Formula	System	Functional	Remark	Result
electron-impact ion-pair formation from gas-phase Nb(SH)2 yielding Nb(SH)⁺ and SH⁻	-	PBE0-D3(BJ)//ωB97X-D3(BJ)	not checked against measurements	0 K thermochemical limit for the reaction 8.51 eV
amorphous In-Ga-Zn-O (In:Ga:Zn = 1:3:6)	O atom (bonded to 3 Zn at 1.86 to 1.92 Å) (the lower in coupling of 2 such), defect-free, quenched sample 1	LAK on r2SCAN geometries	such values missed their lab check; a learned potential made the glass	C_Q(¹⁷O) 3.32 MHz
the reaction CCHCHC* → CHCHC* + C* on Si/Ti-terminated C54-TiSi2(131) (axes a < b < c)	-	harmonic transition-state theory on rev-vdW-DF2	this method missed its lab check on barriers; the surface itself rearranges; the saddle has no imaginary mode on a rigid slab; the barrier may be too low, as DFT didn't follow the whole path	log10(k_rev/s⁻¹) at 300 °C, per site at unit coverages 3.2
amorphous SiO2 with 4.1 OH per nm²	(1,3-cyclohexadiene)(p-cymene)ruthenium adsorbed on a full inhibitor layer of acetic acid (bound by AcOH + OH* → C2H3O2* + H2O; 3.4 per nm²), less one molecule per cell,, 1.45 nm² cell	HSE06-D3(BJ)//r2SCAN+rVV10	not checked against measurements; one patch of a glass that a learned potential made; the slab has a lower form	ΔE_ads for the molecularly adsorbed state (negative = stable) -0.99 eV
P2* ⟶ 2 P* on RuAl(100) with Al termination	-	r2SCAN+rVV10//rev-vdW-DF2	not checked against measurements	ΔE_rxn (species adsorbed separately) -1.29 eV
(0001)-oriented wurtzite-type Al0.67Sc0.33N between Ti(0001) electrodes at zero bias	8 cation planes thick, ordered alloy with zigzag chains of the rarer cation, hcp Ti strained to fit the film, single domain	RPBE on r2SCAN+rVV10 geometries	the same calculation in HSE06 missed its lab check; an electrode reconstructed; an interface reacted	n-type Schottky barrier with polarisation pointing away from the interface 0.75 eV; electron Schottky barrier height with polarization pointing toward the interface 0.98 eV; Φ_p (P pointing away from the interface) 2.14 eV; Φ_p (P pointing toward the interface) 1.92 eV
the reaction MoOI4* → MoI4* + O* on Si-terminated tetragonal MoSi2(112)	-	RPBE//rev-vdW-DF2	an earlier saddle may be higher	TS energy vs. gas-phase reactant -1.83 eV
asymmetric 27.8° grain boundary (2 -8 7)/(-10 4 1) (Σ13) in bcc Mo	-	r2SCAN	not checked against measurements	grain boundary energy 2.17 J m-2
amorphous In-Ga-Zn-O (In:Ga:Zn = 4:2:3)	In atom (bonded to 6 O at 2.08 to 2.58 Å), defect-free, quenched sample 3	r2SCAN	such values missed their lab check, which had only other elements; a learned potential made the glass	¹¹⁵In quadrupolar coupling constant C_Q -119 MHz; electric field gradient asymmetry parameter 0.38
aqueous oxidation of the Si-Si bond of SiH2(OH)-SiH2BH3⁻ (a cluster model of boron-doped silicon) by H2O2	3 further explicit waters, etchant at 1 mol/L, multistep oxidation	LC-ωPBE-D3(BJ)/SMD//B3LYP-D4	this method missed its lab check	G_rel of the reactant complex (RC) at 25 °C, with the infinitely separated reactants set to zero 24.5 kJ mol⁻¹; free energy of activation from the separated reactants to the first transition state at 25 °C (Si–O bond formation with 3 hydrogen transfers) 106.1 kJ mol⁻¹; Gibbs free energy change for forming the intermediate adduct from the separated reactants at 25 °C 105.3 kJ mol⁻¹; G(TS2) − G(separated reactants) at 25 °C (TS2: Si–O formation, Si–Si and O–O cleavage, 3 H transfers) 146.0 kJ mol⁻¹; Gibbs free energy of the product complex relative to the separated reactants at 25 °C -504.1 kJ mol⁻¹
initially bare wurtzite ZnO(10-10), after adsorbing 4.5 HCl per nm²	removal of one surface atom as H2O(g), 1.34 nm² cell	rev-vdW-DF2//r2SCAN+rVV10	not checked against measurements; an upper bound	energy of removal at the most favourable site found, using surface ligands where any are needed 1.92 eV
3C-CSi	Ga replacing C, charge +2, 3 unpaired electrons, no free-carrier scattering, 1e20 defects/cm³	HSE06 (partly with r2SCAN force constants) + T-matrix and Boltzmann transport	the same calculation in r2SCAN missed its lab check on dopants that give free carriers; the defect's scattering is probably a little low; leaves out scattering by the defect's spin or reorientation; from a small supercell, whose images affect the defect strongly	average inverse relaxation time for phonon-defect scattering at 2 THz (force-constant change ΔK only) 0.23 ns⁻¹; average inverse relaxation time for phonon-defect scattering at 3 THz (force-constant change ΔK only) 1.3 ns⁻¹; average inverse relaxation time for phonon-defect scattering at 4 THz (force-constant change ΔK only) 4.9 ns⁻¹; average inverse relaxation time for phonon-defect scattering at 6 THz (force-constant change ΔK only) 150 ns⁻¹; average inverse relaxation time for phonon-defect scattering at 8 THz (force-constant change ΔK only) 150 ns⁻¹; average inverse relaxation time for phonon-defect scattering at 12 THz (force-constant change ΔK only) 110 ns⁻¹
CH3C(CH2)NCHC(ads) → CH3C(CH)NCHC(ads) + H(ads) on Si-terminated CoSi2(111)	-	r2SCAN+rVV10//rev-vdW-DF2	the same calculation in rev-vdW-DF2 missed its lab check	energy barrier for the surface reaction from the adsorbed initial state 0.24 eV
amorphous In-Ga-Zn-O (In:Ga:Zn = 2:1:1)	13 non-hydroxyl O atoms (those within 4 Å of the defect) at interstitial H (charge +1; as a hydroxyl; nearest metals Zn at 2.2 Å, Ga at 2.4 Å, Zn at 2.4 Å, In at 2.6 Å and In at 2.8 Å)	r2SCAN	not checked against measurements; a learned potential made the glass; without the cell's charged background, about 0.2 eV higher per unit of positive charge	mean initial-state chemical shift in O 1s binding energy with respect to the same sites in the defect-free host 0.14 eV
La on Hf's site in a stack of amorphous HfO2 between TiN(001) electrodes with 5.2 more O per nm²	9.5 Å from the electrode's outer plane at interface 2, in the amorphous HfO2, at a site bonded to 7 O, 8.6×10¹³ per cm²	r2SCAN	one site in one model	defect charge q for the Fermi level at that of the electrode -1 e; number of electrons transferred from the defect to the electrode (Bader) -0.31; net Bader charge of the La atom 2.16 e; nearest-neighbour distance of the La atom (La–O) 2.27 Å
electron-induced heterolytic cleavage of gas-phase Pt(PF3) into the Pt cation and the PF3 anion	-	r2SCAN-D4//ωB97X-D3(BJ)	not checked against measurements; includes a large, rough spin-orbit shift	0 K thermochemical limit for the reaction 12.59 eV
rupture of the Si–Si bond in SiH(SiH3)2-SiH3 (a cluster representing silicon) on acid hydrolysis with H3O⁺ in aqueous medium	3 further explicit waters, etchant at 1 mol/L, direct path with no adduct	PBE0-D3(BJ)/SMD//B3LYP-D4	this method missed its lab check; probably too high, as the hydronium must stay beside the bond	activation free energy at 25 °C (largest rise from the reactants or any earlier minimum) 187.5 kJ mol⁻¹; log10(k_Eyring/s⁻¹) per bond at 25 °C with 1 mol/L etchant -20.1
AlFI2* → AlFI* + I* on Al/Ir-terminated IrAl(110)	-	r2SCAN+rVV10//rev-vdW-DF2	this method puts whole depositions too far uphill	ΔE_rxn (species adsorbed separately) -0.05 eV
free-standing (100) slab of tetragonal (P42/nmc) HfO2 with 8 cation layers	indexed on a 3.6 × 3.6 × 5.2 Å cell, with 3 × (O added as a peroxide) on each face per 37 Å² cell	r2SCAN on r2SCAN+rVV10 geometries	not checked against measurements; it may have no barrier to the lower form; only metastable	surface energy γ (mean of both faces, relative to the crystal and free O2 at 0 K) 2.31 J m-2; energy with respect to the bulk monoclinic (P21/c) phase and isolated O2 at 0 K 809.7 meV per cation; magnitude of the vacuum-level offset between the two faces 0.40 eV
gas-phase dissociative electron attachment e⁻ + Ru(CO)4(CNMe) → Ru(CO)3(CNMe)⁻ + CO	CNMe: methyl isocyanide	ωB97M-V//ωB97X-D3(BJ)	not checked against measurements	0 K thermochemical limit for the reaction 0.19 eV
Si(100)-(2×1), with one H on each dimer atom	band of the symmetric C-H stretch of CH3 bonded to Si (3 modes per cell) at the reacting site after the step Si-H* + SiMe3Cl → Si-SiMe3* + HCl, 1.2 nm² cell	r2SCAN+rVV10	the product may have lower forms	mean bond distance of the stretching bonds 1.094 Å; longitudinal interatomic force constant (Cartesian IFC) of the bond 30.0 eV/Å²
NiCp2 adsorbed on a free monolayer of MoS2	coverage 0.72 per nm², intact	r2SCAN+rVV10	-	net Bader charge of the adsorbate 0.10 e; vacuum level shift upon adsorption -0.44 eV; unsigned net spin moment of the adsorbate by Hirshfeld population analysis 1.88 Bohr magnetons
wurtzite AlN with 4.17% Sr and 4.17% Ge on the cation sublattice	stress-free, one quasi-random Al44Sr2Ge2N48 cell	PBEsol	the same calculation in r2SCAN+rVV10 missed its lab check	electromechanical coupling coefficient k_t² 7.0 %
hydroxylated α-Al2O3(0001) (15.3 bridging OH/nm²)	band of the bend of OH bonded to two Al (the 3rd highest in wavenumber of 3 such; one mode per cell) at the reacting site before the step O-H* + SiCl4 → O-SiCl3* + HCl, 1.4 nm² cell	PBEsol	such values missed their lab check in r2SCAN+rVV10; less sure, as it couples to atoms that were held	harmonic frequency 738 1/cm
system of two uncharged O atoms in free space	lowest electronic state found, relative to the separate atoms	scalar-relativistic ωB97M-V	not checked against measurements; the basis may hold a barely bound electron too tightly	E_int at R = 0.7 Å 36.65 eV
gas-phase reaction ZnHEt → ZnEt + H	-	CCSD(T)//PBE0-D3(BJ)	-	bond strength as the dissociation enthalpy at T = 298 K 334.9 kJ mol⁻¹
wurtzite CdS	Hf replacing Cd	HSE06	a further charge may be stable	max. stable charge state q 2 e; minimum stable charge state 0.00 e
grain-boundary Cl in fcc Cu, S11 (113)[1-10] symmetric tilt boundary	most stable interstitial site, one solute atom per 0.85 nm²	r2SCAN	this method missed its lab check	solute binding energy relative to a substitutional site in bulk Cu, negative if bound 0.86 eV
gaseous MoCl5	-	PBE0-D3(BJ)	-	dipole moment μ 0.82 D; HOMO level -7.73 eV; theoretical E_gap (HOMO-LUMO) 2.44 eV; zero-point correction 17.7 kJ mol⁻¹; S°(298 K) 401 J/(mol K); harmonic IR peak position of the most intense band 396 1/cm
gas-phase reaction Si2Cl6 → SiCl4 + SiCl2	-	rev-vdW-DF2//PBE0-D3(BJ)	the same calculation in ωB97M-V missed its lab check on main-group barriers	activation enthalpy ΔH‡ at 298 K, one step 169.7 kJ mol⁻¹
amorphous In-Ga-Zn-O (In:Ga:Zn = 10:1:1)	O atom (bonded to 3 In and 1 Ga; 3.71 Å from the defect) at an O vacancy holding two H (charge 0; as two H on metals; the missing O was bonded to 3 In; nearest metals In at 1.7 Å, In at 2.3 Å, In at 2.3 Å, In at 3.1 Å and In at 3.6 Å)	r2SCAN	not checked against measurements; a learned potential made the glass; with the core hole its sign may differ	initial-state contribution to the O 1s binding energy shift from the average over O atoms in the defect-free film 0.41 eV; initial-state ΔBE(O 1s) vs. the same atom without the defect 0.01 eV
single O vacancy in the near-interface region of an amorphous Al2O3/(-201)-oriented β-Ga2O3 structure	1.1 Å into the β-Ga2O3 from interface 1, total charge +2, reaction: H in the O vacancy + H on a nearby anion → the vacancy + H2	r2SCAN + transition-state theory with a kT/h prefactor	one path at one site in one model; the reactants have a lower arrangement; not checked against measurements	log10(k_forward [s⁻¹]), ZPE included, at 125 °C 9.3; log10(k_forward [s⁻¹]), ZPE included, at 400 °C 11.0